CuCrVO5 (C2/c, no. 15) by r²SCAN -> net spin moment 0.00 μB per atom
zinc-blende BeO by r²SCANh -> net spin moment 0.00 μB per atom
MnCo2B2 (Cmmm, no. 65) by r²SCAN (remark: the magnetic order is undecided) -> net spin moment 1.21 μB per atom
VPH4Cl3 (P6_3mc, no. 186) by r²SCAN -> net spin moment 0.00 μB per atom